Simulation summary

Formula & Space group & System & Method & Remark & PL FWHM (0 K, hole capture, initial charge 0) [eV] \\
\hline
monoclinic hafnium(IV) oxide & #14 & yttrium-vacancy pair (Y$_\text{Hf}$–V$_\text{O}$), on the O site with 3 Hf neighbours at a mean 2.08 Å, net spin 0 μB at charge +1 and 1 μB at charge 0, in a metastable form at charge 0 & HSE & the host also self-traps holes; such values missed their lab check & 0.52 \\